Simulation summary

PtRhSnO<sub>6</sub> in P4<sub>2</sub>nm by r2SCAN → abs(m<sub>spin</sub>) on Rh (SOC) 0.39 Bohr magnetons
Ba<sub>2</sub>ScInTe<sub>5</sub> in Cmc2<sub>1</sub> by r²SCAN+rVV10 → elastic constant C<sub>11</sub> 70.5 GPa, elastic constant C<sub>12</sub> 18.7 GPa, elastic constant C<sub>13</sub> 26.7 GPa, elastic constant C<sub>22</sub> 46.4 GPa, elastic constant C<sub>23</sub> 23.8 GPa, elastic constant C<sub>33</sub> 50.6 GPa
LaPdPt in Imma by r2SCAN → interband ε<sub>2</sub> at 0.5 eV 48, interband ε<sub>2</sub> at 0.75 eV 52, interband ε<sub>2</sub> at 1 eV 51, interband ε<sub>2</sub> at 1.25 eV 34, interband ε<sub>2</sub> at 1.5 eV 26, interband ε<sub>2</sub> at 2 eV 22
Ag<sub>3</sub>SbTe<sub>3</sub> in R-3 by r²SCAN+rVV10 → average Bader charge of Ag 0.15 e, average Bader charge of Sb 0.66 e, average Bader charge of Te -0.36 e